| Compound | Symmetry | Case | Functional | Remark | Nearest-neighbor Ni-Sb distance (charge state +1) [Å] | Nickel displacement from the lattice site in the +1 charge state [Å] |
|---|---|---|---|---|---|---|
| AlSb | F-43m | Ni on Al's site | r²SCAN+rVV10 | this charge state isn't settled | 2.46 | 0.14 |